Within r2SCAN+rVV10, a single Ni adatom on one layer of pseudomorphic Ni on Cu(111) (remark: not checked against measurements; the added element's arrangement is assumed) is found to have a minimum activation energy for surface diffusion by hopping of 0.135 eV.

isolated Pt_ad on pseudomorphic Pt_2ML/Ru(0001) was studied in r2SCAN+rVV10 (remark: not checked against measurements; the added element's arrangement is assumed), where its minimum activation energy for surface diffusion by hopping equals 0.269 eV.